Sc$_{3}$Rh$_{5}$B$_{2}$ in P4/mbm by r2SCAN → shear modulus μ 92.5 GPa, modulus of elasticity in tension 239 GPa, Poisson coefficient 0.29, crystallographic density D$_{x}$ 8.08 g/cc, bulk modulus 189 GPa, elastic anisotropy index Aᵁ 0.03
Hf2Ni5Ir in Pbam by r2SCAN → Hf 5d PDOS per atom integrated over occupied states 3.2, occupied Hf 5d band center relative to the Fermi level -3.20 eV, Ni 3d PDOS per atom integrated over occupied states 8.8, occupied Ni 3d band center relative to the Fermi level -1.88 eV, Ir 5d PDOS per atom integrated over occupied states 8.1, occupied Ir 5d band center relative to the Fermi level -3.15 eV
Pd$_{6}$Cu$_{2}$Sn in C2/m by r2SCAN → volume 14.7 Å³/atom
TiNiGe half-Heusler by r2SCAN → electron effective mass m* 0.96 m_0
Sr$_{2}$MgGa$_{4}$Sn$_{3}$ in P$\bar{4}$m2 by r2SCAN → real part ε$_{1}$ of the complex permittivity for 633 nm light -3.7, imaginary permittivity ε″ at 633 nm 24
Ta$_{2}$Co$_{3}$Ir$_{3}$ in Pmmm by r2SCAN → D(E$_{F}$) 0.57 per eV per atom
Sr$_{4}$Sb$_{2}$S in Cmce by r²SCAN+rVV10 → zz component of the Sb electric-field-gradient tensor in its principal axis system -7.67 ×10²¹ V/m², quadrupole asymmetry parameter for antimony 0.63, magnitude of e²qQ/h at the Sb site 101 MHz, highest NQR transition frequency for Sb 28.3 MHz, zz component of the S electric-field-gradient tensor in its principal axis system 3.59 ×10²¹ V/m², quadrupole asymmetry parameter for sulfur 0.57
Sc$_{6}$Ir$_{5}$Ge in Immm by r2SCAN → ρλ along the worst axis 25.2 ×10⁻¹⁶ Ω m²